V_Si with 2 H atoms added, near the interface of HfO2 on Si(001), depth 3.1 Å in the Si, upper (001) face against HfO2, interface 1
functional: r2SCAN
remark: one site in one model; includes a wider rearrangement of the stack; its rebonding leaves an atom further out short of a bond; not checked against measurements
binding energy relative to 2 free H atoms (positive if bound), Fermi level at the VBM of Si: 5.17 eV
Eb relative to 2 isolated H atoms (Eb > 0 if bound), EF at midgap of Si: 5.92 eV

missing O atom with 2 H atoms added, near the boundary of amorphous SiO2 on amorphous InGaZnO4, depth in a-SiO2 = 5.6 Å, relative to interface 2
functional: HISS
remark: one site in one model; the passivant doesn't stay bonded at the defect; includes a wider rearrangement of the stack; an unsure charge correction; its depth differs with its charge; not checked against measurements
passivation energy gain relative to 2 free H atoms (positive = bound), for the Fermi level at EV in a-InGaZnO4: 12.16 eV
binding energy of 2 H relative to free atoms (positive = bound), with the Fermi level at midgap of amorphous InGaZnO4: 8.61 eV

an O vacancy with added 2 H near the interface of amorphous Al2O3 on SnO(001), 2.7 Å into the SnO from interface 1
functional: HISS
remark: one site in one model; not checked against measurements
Eb relative to 2 free H atoms (positive if bound), at fixed charge q = 0: 4.27 eV

an O vacancy with added 2 H near the interface of amorphous HfO2 on amorphous Al2O3, 0.1 Å into the amorphous Al2O3 from interface 1
functional: HISS
remark: one site in one model; not checked against measurements
Eb relative to 2 free H atoms (positive if bound), at fixed charge q = 0: 6.20 eV
−ΔE for the capture of 2 free H atoms, EF at the CBM of a-HfO2: 5.26 eV

an O vacancy with added 2 H near the interface of HfO2 on GaN(0001), 0.8 Å into the amorphous HfO2 from interface 1, the Ga face, (0001), of GaN against HfO2
functional: r2SCAN
remark: one site in one model; includes a wider rearrangement of the stack; a lower structure may be missing; not checked against measurements
Eb relative to 2 free H atoms (positive if bound), at fixed charge q = +2: 6.23 eV
E_bind (positive = bound) referenced to 2 H atoms in vacuum, EF = (E_VBM + E_CBM)/2 of GaN: 6.23 eV

a Si vacancy with added 2 H near the interface of SiO2 on the polar faces of 4H-SiC, 0.7 Å into the 4H-SiC from interface 1, the Si face, (0001), of 4H-SiC against SiO2
functional: HSE06
remark: one site in one model; not checked against measurements
Eb relative to 2 free H atoms (positive if bound), at fixed charge q = -2: 8.61 eV
binding energy (positive if bound) relative to 2 free H atoms (Fermi level at the CBM of 4H-SiC): 8.31 eV

missing O atom with 2 H atoms added, near the boundary of amorphous HfO2 on amorphous SiO2, depth in a-HfO2 = 1.2 Å, relative to interface 1
functional: HSE06
remark: one site in one model; a nearby site is lower; a lower state of another sort isn't counted; a lower structure may be missing; the passivant doesn't stay bonded at the defect; not checked against measurements
passivation energy gain relative to 2 free H atoms (positive = bound), for the Fermi level at EV in a-HfO2: 10.56 eV
binding energy of 2 H relative to free atoms (positive = bound), with the Fermi level at midgap of amorphous HfO2: 5.00 eV

complex of one oxygen vacancy and 2 hydrogen atoms near the interface of Si4O5N2 on Si(001), Si side of interface 2, d = 0.6 Å
functional: HISS
remark: one site in one model; a nearby site is lower; a lower state of another sort isn't counted; not checked against measurements
Eb relative to 2 free H atoms (positive if bound), at fixed charge q = 0: 4.57 eV
binding energy relative to 2 free H atoms (positive if bound), Fermi level at the VBM of Si: 4.57 eV
Eb relative to 2 isolated H atoms (Eb > 0 if bound), EF at midgap of Si: 4.57 eV
Eb(2 H), free-atom reference, positive if bound, EF at EC(Si): 4.57 eV